Calculated properties

[r2SCAN-D4//ωB97X-D3(BJ)] gas-phase dissociation Li(MeCp) → Li + MeCp (remark: not checked against measurements): bond dissociation energy at 0 K = 3.29 eV
[ωB97M-V//ωB97X-D3(BJ)] unimolecular gas-phase decomposition of AlH3(CO) to AlH3 + CO (remark: not checked against measurements): bond dissociation energy at 0 K = 0.39 eV
[ωB97M-V//ωB97X-D3(BJ)] gas-phase dissociation Co(C2Me2)(CO)(NO) → Co(C2Me2)(CO) + NO, C2Me2: 2-butyne (remark: not checked against measurements; spin-contaminated): bond dissociation energy at 0 K = 1.85 eV
[ωB97M-V//ωB97X-D3(BJ)] reaction SiH2(OH2)(g) → SiH(OH2)(g) + H(g) (remark: not checked against measurements): bond dissociation energy at 0 K = 3.33 eV
[r2SCAN-D4//ωB97X-D3(BJ)] unimolecular gas-phase decomposition of HfCl3(O2CH) to HfCl3 + O2CH (remark: not checked against measurements): bond dissociation energy at 0 K = 5.32 eV
[r2SCAN-D4//ωB97X-D3(BJ)] unimolecular gas-phase decomposition of Rh(CO)(PH3) to Rh(PH3) + CO (remark: not checked against measurements): bond dissociation energy at 0 K = 2.03 eV
[ωB97M-V//ωB97X-D3(BJ)] reaction VOBr2(g) → VBr2(g) + O(g) (remark: not checked against measurements; unsure, as CCSD(T) disagrees): bond dissociation energy at 0 K = 5.44 eV
[PBE0-D3(BJ)//ωB97X-D3(BJ)] the gas-phase dissociation NbFCl → NbCl + F (remark: not checked against measurements): bond dissociation energy at 0 K = 6.28 eV
[B2GP-PLYP-D3(BJ)//ωB97X-D3(BJ)] the gas-phase dissociation In(OiPr)2 → In(OiPr) + OiPr (remark: not checked against measurements): bond dissociation energy at 0 K = 1.25 eV
[B2GP-PLYP-D3(BJ)//ωB97X-D3(BJ)] gas-phase dissociation SiMe3(NHSiMe3) → SiMe3 + NHSiMe3 (remark: not checked against measurements): bond dissociation energy at 0 K = 4.96 eV
[PBE0-D3(BJ)//ωB97X-D3(BJ)] the gas-phase dissociation NbO2(OH) → NbO2 + OH (remark: not checked against measurements): bond dissociation energy at 0 K = 4.81 eV
[B2GP-PLYP-D3(BJ)//ωB97X-D3(BJ)] the gas-phase dissociation MoCp(allyl)(CO) → MoCp(CO) + allyl (remark: not checked against measurements; a ground state's spin is unsure; spin-contaminated): bond dissociation energy at 0 K = 3.62 eV
[ωB97M-V//ωB97X-D3(BJ)] the gas-phase dissociation MoOCl(NEtMe) → MoO(NEtMe) + Cl (remark: not checked against measurements; a ground state's spin is unsure): bond dissociation energy at 0 K = 4.47 eV
[PBE0-D3(BJ)//ωB97X-D3(BJ)] gas-phase dissociation SnCp(OH) → Sn(OH) + Cp (remark: not checked against measurements): bond dissociation energy at 0 K = 2.66 eV
[ωB97M-V//ωB97X-D3(BJ)] reaction NbO(NH2)(g) → Nb(NH2)(g) + O(g) (remark: not checked against measurements): bond dissociation energy at 0 K = 7.21 eV
[CCSD(T)//ωB97X-D3(BJ)] reaction IrOBr(g) → IrBr(g) + O(g) (remark: not checked against measurements; some of this molecule's thresholds have a large triples correction; spin-contaminated): bond dissociation energy at 0 K = 5.34 eV
[r2SCAN-D4//ωB97X-D3(BJ)] Ir(CO) → Ir + CO (gas phase) (remark: not checked against measurements): bond dissociation energy at 0 K = 3.14 eV
[PBE0-D3(BJ)//ωB97X-D3(BJ)] unimolecular gas-phase decomposition of AsH(OH) to AsH + OH (remark: not checked against measurements): bond dissociation energy at 0 K = 3.21 eV
[ωB97M-V//ωB97X-D3(BJ)] gas-phase dissociation SiH3(OEt) → SiH3 + OEt (remark: not checked against measurements; a structure keeps a stray imaginary mode): bond dissociation energy at 0 K = 4.67 eV
[CCSD(T)//ωB97X-D3(BJ)] the gas-phase dissociation SeMe(iPr) → Se(iPr) + CH3 (remark: not checked against measurements): bond dissociation energy at 0 K = 2.64 eV
[r2SCAN-D4//ωB97X-D3(BJ)] unimolecular gas-phase decomposition of SiO(OH) to SiO + OH (remark: not checked against measurements): bond dissociation energy at 0 K = 2.85 eV
[PBE0-D3(BJ)//ωB97X-D3(BJ)] the gas-phase dissociation RhOCl2 → RhOCl + Cl (remark: not checked against measurements): bond dissociation energy at 0 K = 2.87 eV
[ωB97M-V//ωB97X-D3(BJ)] gas-phase dissociation MoO(OMe)2 → Mo(OMe)2 + O (remark: not checked against measurements; a ground state's spin is unsure): bond dissociation energy at 0 K = 6.65 eV
[ωB97M-V//ωB97X-D3(BJ)] the gas-phase dissociation HfF4(PH3) → HfF3(PH3) + F (remark: not checked against measurements): bond dissociation energy at 0 K = 7.00 eV